Simulation summary

BaAl2TiO6 (space group R-3)
functional: r²SCAN
calculated density: 4.128 g/cm^3
mean NN distance: 1.967 Å
lattice parameter a: 4.981 Å
cell parameter along the c axis: 18.82 Å
average nearest-neighbor distance at the 6-coordinate Ti site: 1.969 Å

Ti3TaC2N2 (space group R-3m)
functional: N12
mean atomic volume: 9.7 A^3/atom

ScTiMn4 (space group F-43m), spins parallel
functional: WC
mean density of states in a window of roughly ±0.2 eV centred on E_F: 1.212 states/eV per atom
spin polarization P close to the Fermi level: 37.14 %
largest on-site spin moment: 0.463 μB

Mo2Mn (space group I4/mmm)
functional: LDA (VWN)
remark: not the ground state
magnetic moment per atom: 0.42 μB per atom

LaCN2Cl (space group P21/m), under biaxial strain of -1.2% in the (001) plane
functional: HSE06@PBE
computed E_gap: 5.19 eV

CoPtNiSi3 (space group Pmm2), under biaxial strain of +1% in the (100) plane
functional: TPSS
mean density of states in a window of roughly ±0.2 eV centred on E_F: 0.543 states/eV per atom

ordered Sn0.5Si2.5C (space group Pmm2), shear strain of +3.6% between the [010] and [100] directions
functional: PET-OMAD-S (machine-learned potential)
strain energy per atom: 4.412 meV atom⁻¹
σ_shear: 2.607 GPa

C4H8N10O8 (space group P-1), under biaxial strain of -1.6% in the (010) plane
functional: r²SCAN+D3(BJ)
strain energy per atom: 0.489 meV atom⁻¹
average in-plane stress (σ_xx + σ_yy)/2 (tensile > 0): -0.530 GPa

Mo3WTi2C6 (space group P-3m1)
functional: GGA-PBEsol
mean atomic volume: 10.1 A^3/atom

YCu7O12 (space group Im-3)
functional: r²SCAN
mean atomic volume: 9.5 A^3/atom

NiCu15 (space group P-6m2)
functional: HSE12s
mean density of states in a window of roughly ±0.4 eV centred on E_F: 0.264 states/eV per atom

BaSrHgPb (space group F-43m)
functional: DFT-LDA
remark: without LO-TO splitting
top zone-centre optical mode: 101 cm^-1